Simulation summary

Calculations on an ordered monolayer of the thiol C10H5F17S (R-SH → RS* + ½ H2, R = 1H,1H,2H,2H-perfluorodecyl) on clean Ni(111) (3.21 molecules per square nanometre, with 1 in the computational cell) with BEEF-vdW on rev-vdW-DF2 geometries (remark: not checked against measurements; uncertain by about 0.2 μB) yield a change in the ferromagnetic slab's spin moment on coating of -0.5 μB per molecule.